Calculated properties

Task: estimate the HSE06 hybrid DFT result for N on O's site in alpha-quartz GeO2 (P3121) (charge +1, spin 1, about C1 symmetry, nucleus: O with 2 Ge at 1.74 to 1.75 Å, 3.16 Å from the atom with the most spin) (remark: a lower, rearranged state exists).
Answer: isotropic hyperfine interaction with the oxygen-17 nucleus -2.52 MHz, uniaxial hyperfine constant b of the oxygen-17 nucleus (A∥ = a + 2b) -1.07 MHz, oxygen-17 quadrupole coupling constant (QCC) -7.31 MHz, EFG asymmetry parameter η 0.68, net spin within the atom's Voronoi cell 0.010 electrons and l = 0 projected spin population in the atom's PAW sphere 0.001 electrons

Q: What does HSE06 hybrid DFT give for iron at an interstitial site (Fe(i)) in α-aluminum oxide (charge -1, spin 1/2, about C1 symmetry, nucleus: O with 3 Al at 1.82 to 1.89 Å and 1 Fe at 1.86 Å, 1.86 Å from the atom with the most spin) (remark: this charge is never the stable one)?
A: The isotropic hyperfine interaction with the oxygen-17 nucleus is 32.9 MHz, the uniaxial hyperfine constant b of the oxygen-17 nucleus (A∥ = a + 2b) is 7.71 MHz, the oxygen-17 quadrupole coupling constant (QCC) is 2.55 MHz, the EFG asymmetry parameter η is 0.53, the net spin within the atom's Voronoi cell is -0.017 electrons and the l = 0 projected spin population in the atom's PAW sphere is -0.004 electrons.

Task: estimate the r2SCAN on HSE06 geometries result for an aluminum–hydrogen defect pair (Al(Si)–H(i)) in quartz (silicon dioxide) (No. 154) (charge -1, spin 1/2, about C1 symmetry, nucleus: O with 2 Si at 1.60 to 1.61 Å, 2.34 Å from the atom with the most spin) (remark: this charge is never the stable one; in a test radical the isotropic part was over 25% off the all-electron value).
Answer: isotropic hyperfine interaction with the oxygen-17 nucleus -34.3 MHz and uniaxial hyperfine constant b of the oxygen-17 nucleus (A∥ = a + 2b) -4.58 MHz

Task: estimate the r2SCAN on HSE06 geometries result for a vacancy–hydrogen defect pair (V(Sr)–H(i)) in tetragonal STO (No. 140) (charge 0, spin 1/2, about C1 symmetry, nucleus: O with 2 Ti at 2.06 to 2.09 Å and 2 Sr at 2.69 to 2.78 Å, with the most spin) (remark: this charge is never the stable one; some of the distortion may be the host's own; in a test radical the isotropic part was over 25% off the all-electron value).
Answer: isotropic hyperfine interaction with the oxygen-17 nucleus -76.0 MHz and uniaxial hyperfine constant b of the oxygen-17 nucleus (A∥ = a + 2b) -97.4 MHz